Simulation summary

## MnCo2Pb [Fm-3m], -0.75% uniaxial strain along [001]
r2SCAN meta-GGA results
magnetization M: 1.39 μB/atom

## Ti<sub>2</sub>MnPt<sub>2</sub>CoAl<sub>2</sub> [P-4m2, tetragonal]
DFT (PBEsol) results
magnetization M: 0.13 μB/atom